Simulation summary

## monoclinic TaMnLaSrO$_6$ (Pc, No. 7)
r²SCAN results
shear modulus: 64 GPa
Young's modulus: 169 GPa

## (0 0 1)-oriented tetragonal Pt$_3$CaAs surface (P4/nmm, No. 129)
the study of adsorption in HSE06+D4 (starting from r2SCAN's structures) results
adsorption energy of S by HSE06+D4: -2.153 eV

## orthorhombic Zn$_2$Au$_4$Y$_3$ (Amm2, No. 38), neutral Zn vacancy, Zn-rich
r²SCAN results
defect formation energy: 1.36 eV

## orthorhombic CdHg$_2$Te$_2$S (Cmc2$_1$, No. 36), P interstitial
r2SCAN+rVV10, against HSE06's band edges results
defect's deepest level, from the nearer band edge: 0.22 eV

## FeTa2O6 (P42/mnm)
HSE results
computed least direct gap: 2.54 eV
computed band gap with spin-orbit coupling: 2.48 eV

## rhombohedral IrSc$_6$O$_{12}$ (R-3, No. 148)
r2SCAN (on a learned potential's structures, which DFT didn't relax again where its forces were small, with any size correction from that potential's own relaxations) results
migration barrier for O by vacancies in all three directions: 0.97 eV

## tetragonal YB$_2$C$_2$ (P4/mbm, No. 127)
r2SCAN+rVV10 results
energy of formation: -0.56 eV/atom

## (1 0 0)-oriented cubic Ga$_2$Mn$_6$N surface (Fm-3m, No. 225), slab: large
RPBE results
remark: relaxed again into space group I4/mmm
adsorption energy of H by RPBE: -0.64 eV
adsorption energy of N by RPBE: -2.06 eV
adsorption energy of H less that of N by RPBE: 1.43 eV

## orthorhombic CdCu$_7$Sr$_8$F$_{32}$ (Immm, No. 71)
r2SCAN+U results
computed band gap with spin-orbit coupling: 3.46 eV

## cubic barium stannate (Pm-3m, No. 221)
r²SCAN results
depth of the self-trapped hole's level: 0.96 eV
hole self-trapping energy: 0.22 eV

## (1 1 0)-oriented tetragonal Co$_3$Fe$_2$ surface (I4/mmm, No. 139)
r²SCAN results
adsorption energy of O by r2SCAN: -0.815 eV

## monoclinic Zr$_4$HfO (C2/c, No. 15), element: O
r2SCAN, harmonic results
root-mean-square displacement of O along one axis at 298 K by r2SCAN: 0.073 Å